{"formula": "PdAuSn₆", "sg": "R3̄", "xc": "HSE12", "atomic volume [A^3/atom]": 24.6}
{"formula": "AuSb3O6", "sg": "P2/m", "xc": "WC", "remark": "doubtful: the gap is so narrow that the bands may be inverted", "hole conductivity effective mass (directional harmonic mean) [m₀]": 1.585}